| Formula | Space group | Theory | Formation energy per atom [eV atom⁻¹] | measured |
|---|---|---|---|---|
| B1 ZnSe | - | r2SCAN+rVV10 | -0.54 | ZnSe (F-43m): formation enthalpy = -163 kJ/mol, or -0.8447 eV/atom (298 K) |
| monoclinic LaC₂BrO₆ | C2/c, no. 15 | r2SCAN+rVV10 | -1.90 | - |
| Hf9Mo4S | P63/mmc | r²SCAN | -0.31 | - |
| monoclinic KAg₂PrI₆ | C2, no. 5 | r2SCAN+rVV10 | -1.06 | - |
| monoclinic Ba₂Ag₂Te₃ | C2/m, no. 12 | r²SCAN | -1.24 | - |
| triclinic Sr₁₆Cu₇TiO₂₈ | P1, no. 1 | r2SCAN+U | -2.37 | - |
| ZnBe15Se8S8 | Fmm2 | r2SCANh | -1.08 | - |
| orthorhombic KLaSi(CN₂)₄ | P2₁2₁2, no. 18 | r²SCAN | -0.61 | - |
| triclinic CoIn₂₄As₇Te₂₄ | P1, no. 1 | r2SCAN+rVV10 | -0.34 | - |
| hexagonal NaLaSn | P6₃/mmc, no. 194 | r²SCAN | -0.67 | - |
| orthorhombic Ho(TeO₃)Cl | Pnma, no. 62 | r2SCAN+rVV10 | -2.41 | - |
| Y15RuO16(O2)8 | Cm | r²SCAN | -3.03 | - |